1. orthorhombic Mg₅STe₄ [Imm2]: SCAN+rVV10 electron band mass 0.24 m_e
2. SrHfIrAl [F-43m]: PET-MAD-S 1.6 (machine-learned potential) atomic volume 19.1 A^3/atom
3. Zr3RhCu2Al3 [P-62m]: MACE-MPA-0 (machine-learned potential) E_form -0.60 eV per atom
4. orthorhombic Cu₂CdGeS₂Te₂ [Fmm2]: PET-OMat-S (machine-learned potential) E_form -0.26 eV per atom
5. tetragonal Hf₃Ru₂Cu [P4/mmm]: HSE06 atomic volume 17.0 A^3/atom
6. trigonal ZrTiMo [P3m1]: PBEsol DOS within ~0.2 eV of EF 0.995 states/eV per atom, average Fermi velocity 2.818 10⁵ m/s, G_VRH 33.21 GPa, Hill-averaged Young's modulus 92.50 GPa, elastic stiffness coefficient c11 187.2 GPa, elastic stiffness coefficient c12 152.1 GPa
7. tetragonal NdInO [P4/nmm]: PBEsol atomic volume 21.6 A^3/atom
8. tetragonal Ge₅Si [I4̄m2], (001) in-plane biaxial strain of +0.8%: B3PW91 (remark: doubtful: the k-mesh, or the interpolation on it, may be too coarse) calculated E_gap 1.19 eV